{"compound": "Cs₆O₂BrI", "space_group": "P4/mmm, no. 123", "method": "DFT-LDA", "calculated smallest direct gap [eV]": 0.154}